First-principles data

transition-state theory on r2SCAN+rVV10 run on amorphous SiO2 with 4.1 OH per nm², reaction O-H* + Hf(MeCp)2Me(OMe) → O-Hf(MeCp)2(OMe)* + CH4 (Hf(MeCp)2Me(OMe) = methoxo(methyl)bis(methylcyclopentadienyl)hafnium) at a full inhibitor layer of butylphosphonic acid (bound by BuPO3H2 + OH* → PC4H10O3* + H2O; 3.4 per nm²), less one molecule per cell,, 1.45 nm² cell, gas at 10 Pa (remark: not checked against measurements; a spectator ligand has slipped on or left its metal; one patch of a glass that a learned potential made; the slab has a lower form; with estimated vibrations) finished: log10(net TOF / s⁻¹) at 150 °C, without competing reactions = -10.2, log10(net TOF / s⁻¹) at 250 °C, without competing reactions = -9.0, log10(net TOF / s⁻¹) at 350 °C, without competing reactions = -8.1
transition-state theory on r2SCAN+rVV10 run on a-HfO2 slab with 6.7 surface OH per nm², reaction [C5H7O2]* + Hf(NMe2)4 → NMe2* + [C5H7O2]Hf(NMe2)3* (Hf(NMe2)4 = tetrakis(dimethylamido)hafnium) at a full inhibitor layer of acetylacetone (enol) (bound by Hacac + OH* → C5H7O2* + H2O; 3.3 per nm²), 1.19 nm² cell, gas at 10 Pa (remark: not checked against measurements; a product has no bond to the surface, and might desorb; from a constrained structure, not a true saddle; one patch of a glass that a learned potential made; with estimated vibrations) finished: log10(net TOF / s⁻¹) at 150 °C, without competing reactions = -22.0, log10(net TOF / s⁻¹) at 250 °C, without competing reactions = -19.0, log10(net TOF / s⁻¹) at 350 °C, without competing reactions = -17.5
transition-state theory on HSE06-D3(BJ)//r2SCAN+rVV10 run on a-Al2O3 slab with 7.2 surface OH per nm², reaction [C6H13S]* + Mo(CO)6 → [C6H13S]Mo(CO)5* + CO at a full inhibitor layer of hexanethiol (bound by HexSH + OH* → C6H13S* + H2O; 4.5 per nm²), 1.11 nm² cell, gas at 10 Pa (remark: not checked against measurements; from a constrained structure, not a true saddle; one patch of a glass that a learned potential made; the slab has a lower form; with estimated vibrations) finished: log10(net TOF / s⁻¹) at 150 °C, without competing reactions = -34.1, log10(net TOF / s⁻¹) at 250 °C, without competing reactions = -27.6, log10(net TOF / s⁻¹) at 350 °C, without competing reactions = -23.2
transition-state theory on rev-vdW-DF2//r2SCAN+rVV10 run on a-Si3N4 slab terminated by NH2 (4.3 nm⁻²) and NH (4.3 nm⁻²), reaction N-H* + Ru(tmm)(CO)3 → N-Ru(CO)3(tmm·H)* (Ru(tmm)(CO)3 = tricarbonyl(trimethylenemethane)ruthenium) at a full inhibitor layer of butanoic acid (bound by nPrCOOH + NH2* → C4H7O2* + NH3; 4.3 per nm²), 1.16 nm² cell, gas at 10 Pa (remark: not checked against measurements; from a constrained structure, not a true saddle; its edge-sharing tetrahedra may be unusually reactive; one patch of a glass that a learned potential made; the product can fall back, so it assumes a further step that takes 1 s; the slab has a lower form; the true top may be higher; with estimated vibrations) finished: log10(net TOF / s⁻¹) at 150 °C, without competing reactions = -36.9, log10(net TOF / s⁻¹) at 250 °C, without competing reactions = -32.5, log10(net TOF / s⁻¹) at 350 °C, without competing reactions = -29.4
transition-state theory on rev-vdW-DF2//r2SCAN+rVV10 run on clean (110) facet of Mo, reaction [C4H9S]* + Ru(tmm)(CO)3 → [C4H9S]Ru(tmm)(CO)2* + CO (Ru(tmm)(CO)3 = tricarbonyl(trimethylenemethane)ruthenium) at a full inhibitor layer of butanethiol (bound by BuSH → C4H9S* + ½ H2; 5.9 per nm²), 1.54 nm² cell, gas at 10 Pa (remark: not checked against measurements; from a constrained structure, not a true saddle; other bonds change too; the final products' energy is unknown; with estimated vibrations) finished: log10(net TOF / s⁻¹) at 150 °C, without competing reactions = -42.3, log10(net TOF / s⁻¹) at 250 °C, without competing reactions = -34.8, log10(net TOF / s⁻¹) at 350 °C, without competing reactions = -29.6
transition-state theory on r2SCAN+rVV10 run on bare W(110), reaction Mo(MeCp)(CO)2(NO) → O* + C8H7MoNO2* (Mo(MeCp)(CO)2(NO) = dicarbonyl(methylcyclopentadienyl)(nitrosyl)molybdenum) at a full inhibitor layer of butanethiol (bound by BuSH → C4H9* + S* + ½ H2; 2.7 per nm²), less one molecule per cell,, 1.48 nm² cell, gas at 10 Pa (remark: not checked against measurements; an upper limit; other bonds change too; with estimated vibrations) finished: log10(net TOF / s⁻¹) at 150 °C, without competing reactions = 4.2, log10(net TOF / s⁻¹) at 250 °C, without competing reactions = 4.2, log10(net TOF / s⁻¹) at 350 °C, without competing reactions = 4.1
transition-state theory on rev-vdW-DF2//r2SCAN+rVV10 run on bare Ru(0001), reaction HfCp(NMe2)3 → C11H22HfN3* + H* (by C-H scission; HfCp(NMe2)3 = (cyclopentadienyl)tris(dimethylamido)hafnium) at a full inhibitor layer of diethyl sulfide (bound by Et2S → C2H5S* + C2H5*; 2.5 per nm²), less one molecule per cell,, 1.57 nm² cell, gas at 10 Pa (remark: not checked against measurements; assumes that the H is carried off; with estimated vibrations) finished: log10(net TOF / s⁻¹) at 150 °C, without competing reactions = 3.2, log10(net TOF / s⁻¹) at 250 °C, without competing reactions = 1.4, log10(net TOF / s⁻¹) at 350 °C, without competing reactions = 0.1